Simulation summary

formula, space group, functional, E_f [eV atom⁻¹]
ScPtNiGa, "P63mc, #186", SevenNet-l3i5 (machine-learned potential), -0.84
V11Pt, Immm, r2SCAN, -0.20